Compound	Symmetry	System	Theory	Remark	Energy relative to the Pmm2 ordering with 56% unlike pairs [meV/atom]
orthorhombic Cu4Ge2Se3S3	No. 25	Pmm2 atomic arrangement with 50% mixed pairs	DFT (LDA)	doubtful: it includes the strain energy of another functional's geometry	61.24